an independent-particle absorption spectrum (r²SCAN, shifted to HSE06's gap) run on double perovskite AlNaK2H6, gap: HSE06, wavelength: 589, thickness: 500 finished: calculated energy of the absorption threshold above the fundamental gap = 1.71 eV, spread in the absorption edge across light polarizations = 0.00 eV, abs. coeff. (589 nm) = 0.00 per μm, maximum theoretical power conversion efficiency (PCE) of a solar absorber layer 500 nm thick = 0.0 %, real refractive index (589 nm) = 1.77, double refraction for 589 nm light = 0.000
r²SCANh run on Li2ZnCl4 (I-4) finished: calculated band gap = 6.2 eV
DFT (r2SCAN) run on ZrAlMgN3 (R3m, rhombohedral) finished: mean atomic volume = 11 Å3/atom
DFT (PBEsol) run on FLiBe (Fd-3m, cubic) finished: total magnetic moment per atom = 0.0 μB/atom
DFT (r2SCAN) run on Li5OCl3 (Cmcm, orthorhombic), nonmagnetic calculation finished: rigidity modulus = 23 GPa, Young's modulus (Y) = 59 GPa
DFT (r2SCAN) run on FeKCs2F6 (Fm-3m, cubic) finished: total magnetic moment per atom = 0.5 μB/atom
r²SCAN+rVV10 run on germanium tetrafluoride (I-43m, cubic) finished: total magnetic moment per atom = 0.0 μB/atom
DFT (PBE) run on RuCaSr2O6 (Fm-3m, cubic) finished: E_f = -2.1 eV per atom
DD-r²SCANH run on K2BF4Cl (P-4m2, tetragonal) finished: calculated band gap = 9.3 eV
DFT (r2SCAN) run on IrZrP (P63mc, hexagonal) finished: mean atomic volume = 17 Å3/atom
DFT (r2SCAN) run on Rh3Hf4B3 (Pm-3m, cubic) finished: calculated density = 11.84 g/cc, E_hull (compound itself excluded from the hull) = 295 meV per atom, cohesive energy Ec = 6.74 eV per atom, density of states at the Fermi energy = 0.56 per eV per atom
r²SCAN+U+rVV10 run on ZrMn5Si8O24 (P4/nbm, tetragonal) finished: calculated band gap = 1.1 eV